DFT results

We ran DFT-r2SCAN on the Fe3AlGe(01-12) surface (space group R-3m) (top layer FeAl, then 2 Fe) and found that its shift of the outer Fe atoms toward the vacuum, relative to the slab midplane is 0.06 angstrom and its shift of the outer Al atoms toward the vacuum, relative to the slab midplane is 0.22 angstrom.
We ran DFT-r2SCAN on the (100) surface of YCo2AsN (space group Cmcm) (ending in YCo2AsN over YCo2AsN) and found that its shift of the outer Co atoms toward the vacuum, relative to the slab midplane is -0.06 angstrom, its shift of the outer As atoms toward the vacuum, relative to the slab midplane is 0.29 angstrom, its shift of the outer Y atoms toward the vacuum, relative to the slab midplane is -0.34 angstrom and its shift of the outer N atoms toward the vacuum, relative to the slab midplane is -0.12 angstrom.
When the Co2Ga2Ge(10-10) surface (space group P-3m1) (top layer a half-occupied layer of Ge, then CoGa) is calculated with DFT-r2SCAN, the shift of the outer Ge atoms toward the vacuum, relative to the slab midplane is -0.09 angstrom.
When the BaBAsO5(10-10) surface (space group P3_121) (top layer O, then O and BaAs) is calculated with DFT-r2SCAN, the shift of the outer O atoms toward the vacuum, relative to the slab midplane is -0.12 angstrom.
When the (130) surface of CsFe2Se3 (space group Cmcm) (ending in Se over Se) is calculated with r2SCAN+rVV10, the shift of the outer Se atoms toward the vacuum, relative to the slab midplane is -0.08 angstrom.
We ran DFT-r2SCAN on the Zr8ON2(001) surface (space group C2/m) (top layer a half-occupied layer of O, then Zr4N) and found that its shift of the outer O atoms toward the vacuum, relative to the slab midplane is -0.23 angstrom.
We ran DFT-r2SCAN on the La4Cu6MnS10(01-1) surface (space group P-1) (top layer Cu, then S) and found that its shift of the outer Cu atoms toward the vacuum, relative to the slab midplane is -0.53 angstrom.
When the Rb4Zr6CCl18(010) surface (space group C2/m) (top layer Cl, then 2 Cl) is calculated with r2SCAN+rVV10, the shift of the outer Cl atoms toward the vacuum, relative to the slab midplane is -0.02 angstrom.
We ran r2SCAN+rVV10 on the Ba2Pt(0001) surface (space group R-3m) (top layer Ba, then Pt) and found that its shift of the outer Ba atoms toward the vacuum, relative to the slab midplane is 0.03 angstrom.
We ran r2SCAN+rVV10 on the Cs2LiLuCl6(111) surface (space group Fm-3m) (top layer a half-occupied layer of Li, then CsCl3) and found that its shift of the outer Li atoms toward the vacuum, relative to the slab midplane is -0.84 angstrom.
When the Nb2RuB2(100) surface (space group P4/mnc) (top layer a half-occupied layer of Ru, then 2 B) is calculated with DFT-r2SCAN, the shift of the outer Ru atoms toward the vacuum, relative to the slab midplane is -0.18 angstrom.
When the BaPt(0001) surface (space group P6_3/mmc) (top layer a half-occupied layer of Pt, then Ba) is calculated with DFT-r2SCAN, the shift of the outer Pt atoms toward the vacuum, relative to the slab midplane is -0.30 angstrom.
When the (010) surface of CrVO4-type InPO4 (space group Cmcm) (ending in half a plane of In over 2 O) is calculated with DFT-r2SCAN, the shift of the outer In atoms toward the vacuum, relative to the slab midplane is -1.43 angstrom.
When the CsLa2CuSe4(001) surface (space group Cmcm) (top layer a half-occupied layer of CsCuSe, then Se) is calculated with r2SCAN+rVV10, the shift of the outer Cu atoms toward the vacuum, relative to the slab midplane is -0.36 angstrom, the shift of the outer Se atoms toward the vacuum, relative to the slab midplane is 0.09 angstrom and the shift of the outer Cs atoms toward the vacuum, relative to the slab midplane is -0.11 angstrom.
When the (11-1) surface of Ag2ZnMnO4 (space group P2/m) (ending in O over O and Ag2ZnMn) is calculated with r2SCAN+U, the shift of the outer O atoms toward the vacuum, relative to the slab midplane is -0.19 angstrom.
We ran DFT-r2SCAN on the Ba2CaWN4(001) surface (space group Fddd) (top layer Ba, then Ca) and found that its shift of the outer Ba atoms toward the vacuum, relative to the slab midplane is -0.48 angstrom.